Calculated properties

DFT-PBEsol predicts that Mn substituting for Ta in L12 TaIr3 (Pm-3m) (1 in 8) has a D(E) averaged from about 0.4 eV below to about 0.4 eV above E_F of 0.525 states/eV per atom, a spin polarisation of the electronic states near the Fermi level of 17.12 %, a cell spin magnetic moment of 3.178 Bohr magnetons and a largest local magnetic moment (spin contribution) of 3.226 Bohr magnetons.